DFT results

At the DFT-LDA level, In2AlPAs2 in P3m1 (remark: doubtful: it includes the strain energy of another functional's geometry) shows an E$_f$ of -0.28 eV per atom.

At the DFT (PBEsol) level, CrB-type NbB shows an E$_f$ of -0.85 eV per atom.

At the MACE-MPA-0 (machine-learned potential) level, ZrPtPd$_2$ intermetallic in Cmcm, No. 63 shows an E$_f$ of -0.90 eV per atom.

At the rSCAN level, ScTi$_2$N$_2$ (scandium titanium nitride) in Immm, No. 71 (remark: doubtful: it includes the strain energy of another functional's geometry) shows an E$_f$ of -1.73 eV per atom.

According to PET-OMat-S (machine-learned potential), ZrTiAg in I4mm has an E$_f$ of -0.08 eV per atom.

According to MACE-MPA-0 (machine-learned potential), Hf5VPd4 in Cmmm has an E$_f$ of -0.48 eV per atom.

At the MACE-MPA-0+D3(BJ) (machine-learned potential) level, MgHg$_2$Zn$_3$Te$_6$ (magnesium mercury zinc telluride) in P3m1, No. 156 shows an E$_f$ of -0.34 eV per atom.

According to DFT (PBEsol), W$_3$Rh intermetallic in Immm, No. 71 has an E$_f$ of 0.14 eV per atom.

At the PET-MAD-S 1.6 (machine-learned potential) level, BaRaSr$_4$S$_6$ (barium radium strontium sulfide) in C2/m, No. 12 shows an E$_f$ of -2.45 eV per atom.

At the SevenNet-0 (machine-learned potential) level, CaLaAuCu intermetallic in Amm2, No. 38 shows an E$_f$ of -0.51 eV per atom.

At the DFT (PBEsol) level, Ru$_4$NiAu intermetallic in P4/mmm, No. 123 shows an E$_f$ of 0.19 eV per atom.

According to r2SCAN meta-GGA, MgAu2ZnAl in P3m1 has an E$_f$ of -0.44 eV per atom.